Ni$_{2}$Si (dinickel silicide) (Pnma, #62), random distribution of interstitial oxygen, concentration of 12.0 per 100 host sites by r2SCAN on PBEsol geometries (remark: a cell changed shape, which a film might not allow; not fully relaxed) -> estimated relative weight of Si states in the Fermi-level PDOS 6 %, estimated relative weight of Ni states in the Fermi-level PDOS 90 %, estimated relative weight of O states in the Fermi-level PDOS 4 %
dissociation of gas-phase GaCl$_{3}$(PH$_{3}$) on electron capture into neutral Cl and a loose fragment complex of overall formula GaCl$_{2}$(PH$_{3}$)⁻ by B2GP-PLYP-D3(BJ)//ωB97X-D3(BJ) (remark: not checked against measurements) -> thermochemical threshold at 0 K 1.69 eV
gaseous CH2FCHF, name: 1,2-difluoroethyl radical by r2SCAN-D4//ωB97X-D3(BJ) -> AIE 8.56 eV
SiO$_{2}$/Si(001) under 1.5% biaxial compressive strain, mean line of the regular O atoms inside the amorphous SiO2 in a stack by PBEsol ΔSCF on HSE06 geometries (remark: one small model of the interface) -> O 1s binding energy relative to the Si valence band maximum, calibrated to one experimental peak 532.91 eV
cation–anion codoped Pca2₁ ZrO$_{2}$ (Ta on 12.5% of cation sites, N on 6.25% of anion sites), cell and ions relaxed to zero stress, single Zr$_{28}$Ta$_{4}$O$_{60}$N$_{4}$ SQS cell, single-domain state, 1 along the long axis, 3 along P measured from the fluorite phase by hybrid DFT (HSE06) (remark: not checked against measurements) -> elastic stiffness constant C$_{44}$ 90 GPa, elastic stiffness constant C$_{55}$ 84 GPa, elastic stiffness constant C$_{66}$ 122 GPa
IrSi (iridium monosilicide) (Pnma, #62), paired Ir and Si vacancies by r2SCAN + transition-state theory with r2SCAN vibrations (remark: this method missed its lab check on diffusion in compounds; the perfect crystal would probably distort at 0 K; a lower path may exist; the crystal distorts easily, so it may depend on the cell) -> log10 of the defect diffusion coefficient along the a axis in cm²/s at 300 °C -18.6
NH$_{2}$/NH-terminated amorphous Si$_{3}$N$_{4}$ (4.3 NH$_{2}$/nm², 4.3 NH/nm²), reaction N-[C4H8O]* + Hf(MeCp)2Me(OMe) → N-Hf(MeCp)2(OMe)* + [C4H8O]Me* (Hf(MeCp)2Me(OMe) = methoxo(methyl)bis(methylcyclopentadienyl)hafnium) at a full inhibitor layer of butanal (bound by butanal → C4H8O*; 0.9 per nm²), surface cell area 1.16 nm², p = 10 Pa by transition-state theory on optB88-vdW//r2SCAN+rVV10 (remark: not checked against measurements; a structure isn't fully relaxed; from a constrained structure, not a true saddle; its edge-sharing tetrahedra may be unusually reactive; one patch of a glass that a learned potential made; the final products' energy is unknown; the slab has a lower form; with estimated vibrations) -> log10(r$_{net}$ / s⁻¹) per site at 150 °C, competing reactions neglected -42.6, log10(r$_{net}$ / s⁻¹) per site at 250 °C, competing reactions neglected -34.6, log10(r$_{net}$ / s⁻¹) per site at 350 °C, competing reactions neglected -29.8
the product complex of the gas-phase abstraction VCl4 + SiH3 → VCl3 + SiH3Cl, triplet by ωB97M-V//ωB97X-D3(BJ) (remark: not checked against measurements) -> H(298 K) − ΣH(free reactants, 298 K) -270.2 kJ mol⁻¹
single interstitial Au atom in a-Ta$_{50}$C$_{25}$N$_{25}$, optimized from starting points in the largest free-volume pockets, avg. over sites by RPBE on r2SCAN geometries (remark: not checked against measurements; a learned potential made the glass) -> incorporation energy with respect to bulk Au 1.50 eV
Ga$_{2}$O$_{3}$ (amorphous), O atom (bonded to 3 Ga; 2.42 Å from the defect) at interstitial H (charge +1; as a hydroxyl; nearest metals Ga at 2.5 Å, Ga at 2.6 Å, Ga at 2.9 Å, Ga at 3.0 Å and Ga at 3.3 Å) by DFT (r2SCAN) (remark: not checked against measurements; a learned potential made the glass; without the cell's charged background, about 0.2 eV higher per unit of positive charge; with the core hole its sign may differ) -> initial-state chemical shift of the O 1s binding energy from its mean in the defect-free film 0.97 eV, change in the atom's initial-state O 1s binding energy on introducing the defect 0.22 eV
polar orthorhombic ZrO$_{2}$ containing Si on 6.25% of cation sites and uncompensated V_O on 3.12% of O sites, stress-free, one Zr$_{30}$Si$_{2}$O$_{62}$ SQS, homogeneous ferroelectric reversal, oxygen shifting across the cation planes via the Pbcm phase by DFT (r2SCAN) (remark: the same calculation in r2SCAN+rVV10 missed its lab check; real films switch at far lower fields) -> theoretical intrinsic coercivity from the steepest slope of the polarization-reversal path, forward 18.1 MV/cm, ideal coercive field from the steepest point of the switching energy profile, backward 18.4 MV/cm
H-doped (21$\bar{3}$1) twin boundary in hcp Ru, 1.07 solute atoms/nm² by DFT (PBEsol) (remark: the same calculation in r2SCAN missed its lab check) -> energy change on moving the solute from its most stable bulk Ru site to the most stable segregation site (negative if bound) -0.42 eV